Simulation summary

Crystal  System  Theory  Remark  Result
hydroxylated α-Al$_{2}$O$_{3}$(0001) (15.3 bridging OH per nm²) with adsorbed Co(CO)$_{3}$(NO)  coverage 0.73 per nm², intact  r2SCAN+rVV10  -  closest H···O hydrogen-bonding contact, surface O-H as donor 2.22 Å; largest-magnitude change in Co-C bond length on adsorption (signed) 0.011 Å
CF$_{3}$COOH adsorbed on OH-terminated amorphous SiO$_{2}$ (4.1 OH nm⁻²)  coverage 0.69 per nm², intact  r2SCAN+rVV10  one small patch, and a learned potential made the glass; the surface is metastable, as it has a lower form  H-bond distance (shortest), adsorbate O-H donor, H···O acceptor 1.70 Å; largest-magnitude change in C-O bond length on adsorption (signed) -0.026 Å; largest-magnitude change in O-H bond length on adsorption (signed) 0.026 Å; largest-magnitude change in C-F bond length on adsorption (signed) -0.013 Å